Simulation summary

[DFT-PBE] hafnium iridium boride Hf₂Ir₆B₇ [P3̄]: formation energy = -0.54 eV per atom